First-principles data

a learned potential, quasi-harmonic to first order, on a structure that the potential relaxed and DFT didn't predicts that Sn₂InYb₂ (space group P4bm, #100) has a MLIP-predicted CLTE at T = 300 K, averaged over the three axes of 18.0 ×10⁻⁶ K⁻¹, a thermodynamic Grüneisen parameter at 300 K computed with a machine-learned interatomic potential of 1.52, an α_V K_T (300 K, ML potential) of 2.28 MPa/K, a MLIP-predicted coefficient of thermal expansion α_a at 300 K of 23.9 ×10⁻⁶ K⁻¹, a linear thermal expansion coefficient along the b axis at 300 K from a machine-learned potential of 23.9 ×10⁻⁶ K⁻¹ and a thermal expansion coefficient along the c axis at 300 K from a machine-learned potential of 6.0 ×10⁻⁶ K⁻¹.